At the DFT (r2SCAN) level, Pd$_{6}$NiBi intermetallic (space group P4/mmm, #123) (remark: doubtful; without LO-TO splitting) shows a top zone-centre optical mode of 207 cm^-1.
According to EAM (force field), NiPtPd$_{4}$Au$_{2}$ intermetallic (space group I4/mmm, #139) (remark: without LO-TO splitting) has a top zone-centre optical mode of 206 cm^-1.
At the PET-OMat-S (machine-learned potential) level, V$_{5}$Al intermetallic (space group C2/m, #12) (remark: without LO-TO splitting) shows a top zone-centre optical mode of 340 cm^-1.
According to PET-OMat-S+D3(BJ) (machine-learned potential), C$_{18}$H$_{10}$Te$_{4}$ (space group P$\bar{1}$, #2) (at 3 GPa) (remark: without LO-TO splitting) has a top zone-centre optical mode of 3207 cm^-1.
According to MACE-MPA-0 (machine-learned potential), cobalt aluminum sulfide (Co$_{3}$AlS$_{4}$) (space group I$\bar{4}$2m, #121) (remark: without LO-TO splitting) has a top zone-centre optical mode of 417 cm^-1.
At the MACE-MPA-0+D3(BJ) (machine-learned potential) level, Ga$_{6}$As$_{5}$Sb (space group P3m1, #156) (remark: without LO-TO splitting) shows a top zone-centre optical mode of 261 cm^-1.
At the PET-OMat-S (machine-learned potential) level, actinium ruthenium cobalt oxide (AcRuCoO$_{6}$) (space group P312, #149) (remark: without LO-TO splitting) shows a top zone-centre optical mode of 664 cm^-1.
At the DFT-PBEsol level, Ti$_{5}$Zn$_{2}$Al intermetallic (space group I4/mmm, #139) (remark: without LO-TO splitting) shows a top zone-centre optical mode of 324 cm^-1.